rhombohedral ordered Ge0.5Si0.5C (R3m, No. 160) / r²SCAN+rVV10 / formation energy 0.25 eV per atom
Zr2NiGa (P4/mmm) / MACE-MPA-0 (machine-learned potential) / volume 17.7 Å³ per atom